Simulation summary

Sr3AuIn (C2/m) was studied in r2SCAN meta-GGA, where its CIELAB lightness L* equals 80, its a* equals 0.00, its CIELAB b* equals 1 and its colour coordinate C* (CIELAB) equals 1.

Within r2SCAN meta-GGA, La5Ni2Au5 (C2/m) is found to have a CIELAB lightness L* of 80, an a* of 1, a CIELAB b* of 2 and a colour coordinate C* (CIELAB) of 3.

La2Pt6InB (R-3m) was studied in r2SCAN meta-GGA, where its CIELAB lightness L* equals 77, its a* equals 0.00, its CIELAB b* equals 5 and its colour coordinate C* (CIELAB) equals 5.

Ti2CS (P6_3/mmc) was studied in r2SCAN meta-GGA, where its CIELAB lightness L* equals 73, its a* equals 2, its CIELAB b* equals 12 and its colour coordinate C* (CIELAB) equals 12.